ωB97M(2)//PBE0-D3(BJ) run on the gas-phase reaction In(Me-amd) + H2O → In(OH) + HMe-amd, Me-amd: N,N'-dimethylacetamidinato (remark: not checked against measurements; the saddle lies below the separated products; the reactants first form a complex; the barrier from the reactants' complex may be much higher) finished: apparent enthalpy barrier of the single step at 298 K, relative to infinitely separated reactants = -22.1 kJ mol⁻¹
PBE0-D3(BJ)//ωB97M-V run on the gas-phase reaction BH2(OMe) → BH3 + HCHO (remark: not checked against measurements; the saddle lies below the separated products) finished: one-step enthalpy of the transition state relative to the reactants at 298 K = 236.1 kJ mol⁻¹
r²SCAN-D4//PBE0-D3(BJ) run on gas-phase reaction InCl2(OMe) → InHCl2 + HCHO (remark: not checked against measurements) finished: one-step enthalpy of the transition state relative to the reactants at 298 K = 126.7 kJ mol⁻¹
CCSD(T)//ωB97X-D3(BJ) run on GeH₄ + N₂H₄ → GeH₃NHNH₂ + H₂ (gas-phase protonolysis) (remark: the same calculation in ωB97M-V missed its lab check on activation energies; its basis overbinds saddles with such heavy atoms, so the barrier is probably too low) finished: 298 K activation enthalpy for the singlet channel measured from the separated-reactant asymptote = 200.5 kJ mol⁻¹
ωB97M-V//PBE0-D3(BJ) run on gas-phase reaction Te(iPr)2 + H2O → Te(iPr)(OH) + C3H8 (remark: not checked against measurements; the barrier from the reactants' complex may be much higher) finished: apparent enthalpy barrier of the single step at 298 K, relative to infinitely separated reactants = 244.3 kJ mol⁻¹, Δ‡G (one step, 298 K, 1 bar, from separated reactants) = 287 kJ mol⁻¹, Δ‡G (one step, 500 K, 1 bar, from separated reactants) = 317 kJ mol⁻¹, Δ‡G (one step, 700 K, 1 bar, from separated reactants) = 346 kJ mol⁻¹
ωB97M(2)//PBE0-D3(BJ) run on gas-phase reaction YH3 + H2O → YH2(OH) + H2 (remark: not checked against measurements; the reactants first form a complex; the barrier from the reactants' complex may be much higher) finished: apparent enthalpy barrier of the single step at 298 K, relative to infinitely separated reactants = -110.4 kJ mol⁻¹
PW6B95-D3(BJ)//ωB97X-D3(BJ) run on gas-phase reaction Hf(CH3CH(CH3)O)4 + SiH3OH → Hf(CH3CH(CH3)O)3(OSiH3) + CH3CH(CH3)OH, second reactant: a molecular model of a lone silanol, in its smallest model; surface modeled: silica (remark: not checked against measurements; the saddle lies below the separated products) finished: 298 K activation enthalpy for the singlet channel measured from the separated-reactant asymptote = -40.3 kJ mol⁻¹
ωB97M-V//ωB97X-D3(BJ) run on the gas-phase abstraction Ru(cymene)(tmm) + OH → Ru(cyclo[C(CH(CH3)2)CHCHC(CH2)CHCH])(tmm) + H2O, cymene: p-cymene, tmm: trimethylenemethane (remark: this method missed its lab check on activation energies) finished: doublet TS enthalpy relative to isolated reactants (T = 298 K) = -40.9 kJ mol⁻¹
PW6B95-D3(BJ)//ωB97X-D3(BJ) (ωB97X-V for some structures) run on gas-phase silylation reaction MoCl₄ + SiHCl₃ → Mo(SiCl₃)Cl₃ + HCl (remark: not checked against measurements) finished: TS enthalpy relative to isolated reactants (triplet surface, T = 298 K) = 145.2 kJ mol⁻¹
PW6B95-D3(BJ)//ωB97X-D3(BJ) run on gas-phase reaction HfCpCl3 + Si(CH3)(OSiH3)3 → Hf(CH3)Cl3 + Si(OSiH3)3(cyclo[CHCHCHCHCH]), second reactant: a molecular model of a methyl; surface modeled: a low-k organosilicate (remark: not checked against measurements; another of the model's groups binds in the highest saddle, which may lie too low; part of the path wasn't followed, so the barrier may be higher) finished: 298 K activation enthalpy for the singlet channel measured from the separated-reactant asymptote = 214.4 kJ mol⁻¹
ωB97M-V//ωB97X-D3(BJ) run on Ir(CH₂CHCH₂)(CO)₃ + HCOOH → Ir(HCOO)(CO)₃ + CH₃CHCH₂ (gas-phase protonolysis) (remark: this method missed its lab check on activation energies) finished: 298 K activation enthalpy for the singlet channel measured from the separated-reactant asymptote = 104.5 kJ mol⁻¹
PW6B95-D3(BJ)//ωB97X-D3(BJ) run on gas-phase abstraction Ir(EtCp)(cod) + H → Ir(cyclo[CH2CH2CHCHCH2CHCHCH])(EtCp) + H2, cod: 1,5-cyclooctadiene (remark: the same calculation in ωB97M-V missed its lab check on activation energies) finished: doublet TS enthalpy relative to isolated reactants (T = 298 K) = 3.8 kJ mol⁻¹
PBE0-D3(BJ)//ωB97X-D3(BJ) run on vapor-phase conversion of TaCl₅ and CH₃ into TaCl₄ and CH₃Cl by an abstraction mechanism (remark: the same calculation in ωB97M-V missed its lab check on activation energies; strong spin-orbit coupling is left out) finished: doublet TS enthalpy relative to isolated reactants (T = 298 K) = 25.8 kJ mol⁻¹
ωB97M(2)//PBE0-D3(BJ) run on gas-phase reaction Mn(iPr-amd)2 + NH3 → Mn(NH2)(iPr-amd) + HiPr-amd, iPr-amd: N,N'-diisopropylacetamidinato (remark: not checked against measurements; the saddle lies below the separated products; the reactants first form a complex; the barrier from the reactants' complex may be much higher) finished: apparent enthalpy barrier of the single step at 298 K, relative to infinitely separated reactants = -7.7 kJ mol⁻¹
r²SCAN-D4//ωB97X-D3(BJ) run on WF₆ + HCl → WClF₅ + HF (gas-phase protonolysis) (remark: the same calculation in ωB97M-V missed its lab check on activation energies; part of the path wasn't followed, so the barrier may be higher) finished: 298 K activation enthalpy for the singlet channel measured from the separated-reactant asymptote = 88.9 kJ mol⁻¹
r²SCAN-D4//PBE0-D3(BJ) run on the gas-phase reaction Ta(NtBu)(NEt2)3 + HF → Ta(NtBu)F(NEt2)2 + HNEt2 (remark: not checked against measurements; the reactants first form a complex; the barrier from the reactants' complex may be much higher) finished: apparent enthalpy barrier of the single step at 298 K, relative to infinitely separated reactants = -44.7 kJ mol⁻¹
CCSD(T)//PBE0-D3(BJ) run on gas-phase reaction BiH2(OiPr) → BiH3 + Me2CO (remark: not checked against measurements) finished: one-step enthalpy of the transition state relative to the reactants at 298 K = 197.4 kJ mol⁻¹
PBE0-D3(BJ) run on the gas-phase reaction SiH3Cl + NH3 → SiH3(NH2) + HCl (remark: not checked against measurements; the barrier from the reactants' complex may be much higher) finished: apparent enthalpy barrier of the single step at 298 K, relative to infinitely separated reactants = 47.3 kJ mol⁻¹, single-step activation entropy from isolated reactants at T = 298 K, p = 1 bar = -144 J/(mol K)
ωB97M-V//ωB97X-D3(BJ) run on gas-phase abstraction Ir(MeCp)(chd) + H → Ir(cyclo[C(CH2)CHCHCHCH])(chd) + H2, chd: 1,3-cyclohexadiene (remark: this method missed its lab check on activation energies) finished: doublet TS enthalpy relative to isolated reactants (T = 298 K) = 31.0 kJ mol⁻¹
PBE0-D3(BJ)//ωB97X-D3(BJ) run on gas-phase reaction CH3CH2OH + Si(OCH3)(OSiH3)3 → CH3OH + Si(OSiH3)3(OCH2CH3), second reactant: a molecular model of a methoxy group; surface modeled: silica (remark: not checked against measurements) finished: 298 K activation enthalpy for the singlet channel measured from the separated-reactant asymptote = 63.7 kJ mol⁻¹
ωB97M-V//PBE0-D3(BJ) run on gas-phase reaction Ga(OMe)3 → GaH(OMe)2 + HCHO (remark: not checked against measurements) finished: one-step enthalpy of the transition state relative to the reactants at 298 K = 168.0 kJ mol⁻¹, one-step activation free energy at 298 K and 1 bar = 171 kJ mol⁻¹, one-step activation free energy at 500 K and 1 bar = 171 kJ mol⁻¹, one-step activation free energy at 700 K and 1 bar = 171 kJ mol⁻¹
CCSD(T)//PBE0-D3(BJ) run on gas-phase reaction Ir(iPr-amd)(CO)2 + H2 → IrH(CO)2 + HiPr-amd, iPr-amd: N,N'-diisopropylacetamidinato (remark: not checked against measurements; the saddle lies below the separated products; oxidative addition wasn't searched) finished: apparent enthalpy barrier of the single step at 298 K, relative to infinitely separated reactants = 100.1 kJ mol⁻¹
ωB97M(2)//PBE0-D3(BJ) run on gas-phase reaction Bi(OEt)3 + NH3 → Bi(NH2)(OEt)2 + EtOH (remark: not checked against measurements; the saddle lies below the separated products; the barrier from the reactants' complex may be much higher) finished: apparent enthalpy barrier of the single step at 298 K, relative to infinitely separated reactants = 37.9 kJ mol⁻¹
PBE0-D3(BJ)//ωB97X-D3(BJ) run on gas-phase abstraction Ru(CH2CHCHCH2)(PhEt) + CH3 → Ru(cyclo[C(CHCH3)CHCHCHCHCH])(CH2CHCHCH2) + CH4, PhEt: ethylbenzene (remark: the same calculation in ωB97M-V missed its lab check on activation energies) finished: doublet TS enthalpy relative to isolated reactants (T = 298 K) = 23.8 kJ mol⁻¹